At the HSE06 on r²SCAN geometries level, an H atom (of a hydroxyl; nearest O at 0.973 and 2.39 Å; its O has In at 2.11 Å (which has 5 O), Zn at 2.17 Å (4 O), Zn at 2.19 Å (4 O)) at interstitial H (charge +1; as a hydroxyl; nearest metals In at 2.6 Å, Zn at 2.7 Å, Zn at 2.7 Å, Zn at 2.7 Å and Ga at 3.3 Å) in InGaZnO$_4$ in a low-density amorphous state at 5.24 g/cm³ (remark: such values missed their lab check, which had only other elements; a learned potential made the glass) shows a quadrupole coupling C_Q of ²H of 0.280 MHz and a field-gradient asymmetry η of 0.03.